DFT results

Ir2CoO6 [C2/c, no. 15] by PBE+U → E_form -1.03 eV atom⁻¹
Zn2SnGeO6 [R3, no. 146] by DFT-LDA (remark: doubtful: it includes the strain energy of another functional's geometry) → E_form -1.86 eV atom⁻¹
PbPtCo2O4 [P2/m] by DFT (PBEsol) → E_form -0.93 eV atom⁻¹
Zr3Ru2FeAs3 [Ima2, no. 46] by DFT (PBE) → E_form -0.82 eV atom⁻¹
Mg2TiSiO6 [R3, no. 146] by DFT (PBEsol) → E_form -2.90 eV atom⁻¹
HfNb [Cm] by PET-MAD-S 1.6 (machine-learned potential) → E_form 0.07 eV atom⁻¹
Pt3Zn3GaSn [Amm2, no. 38] by PET-OMAD-S (machine-learned potential) → E_form -0.35 eV atom⁻¹
ZrTaSi4 [F222, no. 22] by PET-OMat-S (machine-learned potential) → E_form -0.49 eV atom⁻¹
Fe6PtPd [P4/mmm, no. 123] by PET-OMat-S (machine-learned potential) → E_form -0.01 eV atom⁻¹
CdGe2SnO5 [P3m1, no. 156] by rVV10 → E_form -1.10 eV atom⁻¹
Hg6Sn2Se7Te [Pm, no. 6] by DFT (PBEsol) → E_form -0.22 eV atom⁻¹
ZrNb5C6 [C2/m, no. 12] by r2SCAN meta-GGA → E_form -0.77 eV atom⁻¹